Simulation summary

Calculations on YTi2N3 [P-3m1] with AM05 yield a density of states within about 0.2 eV of the Fermi level of 0.345 states/eV per atom.
With PET-OMat-S (machine-learned potential), we obtain for ordered AgInSe1.5S0.5 [Pm] a volume of 28 Å³ per atom.